When Sc3Zn2Ga (space group P-3m1) (-0.8% biaxial strain in the (0001) plane) is calculated with v2-sregTM, the density of states within about 0.2 eV of the Fermi level is 0.735 states/eV per atom.

When damiaoite (PtIn2) is calculated with N12, the density of states within about 0.2 eV of the Fermi level is 0.381 states/eV per atom and the mean Fermi velocity is 11.37 10⁵ m/s.

When BaAuO2 (space group No. 194) (+1.12% shear deformation between [0001] and [11-20]) is calculated with MVS, the density of states within about 0.2 eV of the Fermi level is 1.572 states/eV per atom.

When CaRu2P2 (space group No. 139) is calculated with HISS, the density of states within about 0.2 eV of the Fermi level is 0.190 states/eV per atom.